Simulation summary

DFT (r2SCAN) run on zinc-blende GaAs [F-43m], Au on Ga's site, neutral, 2 unpaired electrons (remark: rough, as its electronic state depends on the k-points) finished: distance from Au to As (the nearest As) = 2.47 Å, distance from Au to As (the 2nd to 4th nearest As) = 2.52 Å